tetragonal rutile SnO₂, substitutional arsenic on the tin site | a hydrogen-like model (on r2SCAN's band mass) (remark: a hydrogen-like estimate) | depth of the defect donor level from the conduction band edge (HSE06 hybrid functional): 0.03 eV | HSE06 trap depth of the deepest defect level, relative to the nearest band edge: 0.03 eV
Bi₂O₂(TeO₃) in Aem2, substitutional fluorine on the oxygen site | the study of a defect in HSE06 (with r2SCAN+rVV10's lattice and size correction) | depth of the defect donor level from the conduction band edge (HSE06 hybrid functional): 0.94 eV | acceptor transition level of the defect above the valence band maximum (HSE06): 2.35 eV | HSE06 trap depth of the deepest defect level, relative to the nearest band edge: 0.94 eV
ordered In₀.₇₅Al₀.₂₅As in P-43m, substitutional silicon on the aluminum site | a hydrogen-like model (on r2SCAN+rVV10's band mass) (remark: a hydrogen-like estimate) | depth of the defect donor level from the conduction band edge (HSE06 hybrid functional): 0.01 eV | HSE06 trap depth of the deepest defect level, relative to the nearest band edge: 0.01 eV
holmium tantalum oxide HoTa₃O₉ in P2₁/m, copper in an interstitial position | the study of a defect in HSE06 (with r2SCAN's lattice and size correction) (remark: 4f levels left out) | depth of the defect donor level from the conduction band edge (HSE06 hybrid functional): 0.02 eV | HSE06 trap depth of the deepest defect level, relative to the nearest band edge: 2.18 eV
Cu₂Ga₂Te₃S in C2, substitutional iron on the copper site | the study of a defect in HSE06 (with r2SCAN+rVV10's lattice and size correction) | depth of the defect donor level from the conduction band edge (HSE06 hybrid functional): 0.82 eV | HSE06 trap depth of the deepest defect level, relative to the nearest band edge: 0.74 eV
TiO₂-II, vanadium in an interstitial position | the study of a defect in HSE06 (with r2SCAN's lattice and size correction) | depth of the defect donor level from the conduction band edge (HSE06 hybrid functional): 0.53 eV | HSE06 trap depth of the deepest defect level, relative to the nearest band edge: 1.88 eV
Bi₄As₂Se₃ in P-3m1, substitutional sulfur on the arsenic site | a hydrogen-like model (on r2SCAN+rVV10's band mass) (remark: a hydrogen-like estimate) | depth of the defect donor level from the conduction band edge (HSE06 hybrid functional): 0.00 eV | HSE06 trap depth of the deepest defect level, relative to the nearest band edge: 0.00 eV
Sr₂SeBr₂ in P-3m1, substitutional antimony on the strontium site | the study of a defect in HSE06 (with r2SCAN+rVV10's lattice and size correction) | depth of the defect donor level from the conduction band edge (HSE06 hybrid functional): 1.59 eV | acceptor transition level of the defect above the valence band maximum (HSE06): 3.00 eV | HSE06 trap depth of the deepest defect level, relative to the nearest band edge: 1.59 eV
Be₂GeSiN₄ in I-4, beryllium antisite on the germanium site | the study of a defect in HSE06 (with r2SCAN's lattice and size correction) | depth of the defect donor level from the conduction band edge (HSE06 hybrid functional): 4.00 eV | acceptor transition level of the defect above the valence band maximum (HSE06): 1.01 eV | HSE06 trap depth of the deepest defect level, relative to the nearest band edge: 1.65 eV
InSiAs in Imm2, chlorine in an interstitial position | the study of a defect in HSE06 (with r2SCAN+rVV10's lattice and size correction) | depth of the defect donor level from the conduction band edge (HSE06 hybrid functional): 0.11 eV | acceptor transition level of the defect above the valence band maximum (HSE06): 1.06 eV | HSE06 trap depth of the deepest defect level, relative to the nearest band edge: 0.11 eV
ZnAlSbTe in R3m, substitutional molybdenum on the aluminum site | the study of a defect in HSE06 (with r2SCAN+rVV10's lattice and size correction) | depth of the defect donor level from the conduction band edge (HSE06 hybrid functional): 1.34 eV | acceptor transition level of the defect above the valence band maximum (HSE06): 1.71 eV | HSE06 trap depth of the deepest defect level, relative to the nearest band edge: 0.71 eV
Ho₃ONSe₂ in C2/m, fluorine in an interstitial position | the study of a defect in HSE06 (with r2SCAN's lattice and size correction) (remark: 4f levels left out) | depth of the defect donor level from the conduction band edge (HSE06 hybrid functional): 2.16 eV | acceptor transition level of the defect above the valence band maximum (HSE06): 0.83 eV | HSE06 trap depth of the deepest defect level, relative to the nearest band edge: 0.83 eV
2H-WS₂, cobalt in an interstitial position | the study of a defect in HSE06 (with r2SCAN+rVV10's lattice and size correction) | depth of the defect donor level from the conduction band edge (HSE06 hybrid functional): 0.37 eV | acceptor transition level of the defect above the valence band maximum (HSE06): 1.39 eV | HSE06 trap depth of the deepest defect level, relative to the nearest band edge: 0.37 eV
ZnBe2Se3 in Cc, Sb on Se's site | the study of a defect in HSE06 (on r2SCAN's structures) | depth of the defect donor level from the conduction band edge (HSE06 hybrid functional): 2.82 eV | acceptor transition level of the defect above the valence band maximum (HSE06): 1.19 eV | HSE06 trap depth of the deepest defect level, relative to the nearest band edge: 1.19 eV
Cd4ZnTe5 in R3m, Sb on Te's site | the study of a defect in HSE06 (with r2SCAN+rVV10's lattice and size correction) | depth of the defect donor level from the conduction band edge (HSE06 hybrid functional): 1.57 eV | acceptor transition level of the defect above the valence band maximum (HSE06): 0.39 eV | HSE06 trap depth of the deepest defect level, relative to the nearest band edge: 0.39 eV
Cd₃Zn₂TeSe₄ in Imm2, substitutional titanium on the cadmium site | the study of a defect in HSE06 (with r2SCAN+rVV10's lattice and size correction) | depth of the defect donor level from the conduction band edge (HSE06 hybrid functional): 0.36 eV | HSE06 trap depth of the deepest defect level, relative to the nearest band edge: 0.36 eV
monoclinic ZrO₂ in P2₁/c, carbon in an interstitial position | the study of a defect in HSE06 (with r2SCAN's lattice and size correction) | depth of the defect donor level from the conduction band edge (HSE06 hybrid functional): 1.62 eV | HSE06 trap depth of the deepest defect level, relative to the nearest band edge: 2.37 eV
magnesium cadmium selenide Mg₂CdSe₃ in Cc, substitutional germanium on the cadmium site | the study of a defect in HSE06 (with r2SCAN+rVV10's lattice and size correction) | depth of the defect donor level from the conduction band edge (HSE06 hybrid functional): 1.42 eV | HSE06 trap depth of the deepest defect level, relative to the nearest band edge: 1.42 eV
CdZn₄Te₄Se in Imm2, substitutional bismuth on the zinc site | the study of a defect in HSE06 (with r2SCAN+rVV10's lattice and size correction) | depth of the defect donor level from the conduction band edge (HSE06 hybrid functional): 0.50 eV | acceptor transition level of the defect above the valence band maximum (HSE06): 1.84 eV | HSE06 trap depth of the deepest defect level, relative to the nearest band edge: 0.50 eV
pyrochlore Sc₂Ge₂O₇, substitutional titanium on the scandium site | the study of a defect in HSE06 (with r2SCAN's lattice and size correction) | depth of the defect donor level from the conduction band edge (HSE06 hybrid functional): 2.78 eV | acceptor transition level of the defect above the valence band maximum (HSE06): 4.21 eV | HSE06 trap depth of the deepest defect level, relative to the nearest band edge: 2.78 eV
aluminum tungsten oxide Al₂WO₆ in P-31m, substitutional germanium on the aluminum site | the study of a defect in HSE06 (with r2SCAN's lattice and size correction) | depth of the defect donor level from the conduction band edge (HSE06 hybrid functional): 0.63 eV | HSE06 trap depth of the deepest defect level, relative to the nearest band edge: 0.63 eV
fergusonite YNbO₄ in C2/c, substitutional chlorine on the oxygen site | the study of a defect in HSE06 (with r2SCAN's lattice and size correction) | depth of the defect donor level from the conduction band edge (HSE06 hybrid functional): 1.38 eV | acceptor transition level of the defect above the valence band maximum (HSE06): 4.11 eV | HSE06 trap depth of the deepest defect level, relative to the nearest band edge: 1.38 eV
ordered Hf₀.₂₅Zr₀.₇₅O₂ in P1, substitutional vanadium on the hafnium site | the study of a defect in HSE06 (on r2SCAN's structures) | depth of the defect donor level from the conduction band edge (HSE06 hybrid functional): 3.82 eV | acceptor transition level of the defect above the valence band maximum (HSE06): 2.45 eV | HSE06 trap depth of the deepest defect level, relative to the nearest band edge: 2.45 eV
bismuth molybdenum oxide Bi₂MoO₆ in Aea2, substitutional antimony on the bismuth site | the study of a defect in HSE06 (with r2SCAN's lattice and size correction) | depth of the defect donor level from the conduction band edge (HSE06 hybrid functional): 1.84 eV | HSE06 trap depth of the deepest defect level, relative to the nearest band edge: 1.55 eV
wurtzite BeO in P6₃mc, substitutional nitrogen on the oxygen site | the study of a defect in HSE06 (with r2SCAN's lattice and size correction) | depth of the defect donor level from the conduction band edge (HSE06 hybrid functional): 8.30 eV | acceptor transition level of the defect above the valence band maximum (HSE06): 2.71 eV | HSE06 trap depth of the deepest defect level, relative to the nearest band edge: 2.71 eV
1T-HfS2 in P-3m1, Br on S's site | the study of a defect in HSE06 (with r2SCAN+rVV10's lattice and size correction) | depth of the defect donor level from the conduction band edge (HSE06 hybrid functional): 0.15 eV | HSE06 trap depth of the deepest defect level, relative to the nearest band edge: 0.15 eV
ordered In₀.₇₅Ga₀.₂₅Sb in I-42m, phosphorus in an interstitial position | a hydrogen-like model (on r2SCAN+rVV10's band mass) (remark: a hydrogen-like estimate) | depth of the defect donor level from the conduction band edge (HSE06 hybrid functional): 0.00 eV | HSE06 trap depth of the deepest defect level, relative to the nearest band edge: 0.00 eV
CdInPS in R3m, substitutional silicon on the cadmium site | a hydrogen-like model (on r2SCAN+rVV10's band mass) (remark: a hydrogen-like estimate) | depth of the defect donor level from the conduction band edge (HSE06 hybrid functional): 0.01 eV | HSE06 trap depth of the deepest defect level, relative to the nearest band edge: 0.06 eV
La₄Ga₂O₉ cuspidine, substitutional tin on the gallium site | the study of a defect in HSE06 (with r2SCAN's lattice and size correction) | depth of the defect donor level from the conduction band edge (HSE06 hybrid functional): 1.92 eV | acceptor transition level of the defect above the valence band maximum (HSE06): 3.47 eV | HSE06 trap depth of the deepest defect level, relative to the nearest band edge: 1.92 eV
barium yttrium oxide Ba₂Y₂O₅ in C2/m, substitutional fluorine on the oxygen site | a hydrogen-like model (on r2SCAN's band mass) (remark: a hydrogen-like estimate) | depth of the defect donor level from the conduction band edge (HSE06 hybrid functional): 0.04 eV | HSE06 trap depth of the deepest defect level, relative to the nearest band edge: 0.04 eV
zinc indium tin phosphide ZnIn₂SnP₄ in I-42m, substitutional fluorine on the phosphorus site | the study of a defect in HSE06 (with r2SCAN's lattice and size correction) | depth of the defect donor level from the conduction band edge (HSE06 hybrid functional): 0.95 eV | HSE06 trap depth of the deepest defect level, relative to the nearest band edge: 0.54 eV
barium strontium titanium oxide BaSr₃Ti₄O₁₂ in I4mm, substitutional tantalum on the titanium site | a hydrogen-like model (on r2SCAN's band mass) (remark: a hydrogen-like estimate) | depth of the defect donor level from the conduction band edge (HSE06 hybrid functional): 0.00 eV | HSE06 trap depth of the deepest defect level, relative to the nearest band edge: 0.00 eV